DFT results

N-decorated O vacancy near the interface of amorphous Al2O3 on amorphous InGa3Zn2O8, in the amorphous InGa3Zn2O8, 2.6 Å away from interface 1
functional: r2SCAN meta-GGA
remark: one site in one model; a metastable level in HSE06; the glass itself may hold the carrier; the same calculation in HSE06 missed its lab check
E_t − E_v (0/-1), a-InGa3Zn2O8: 1.09 eV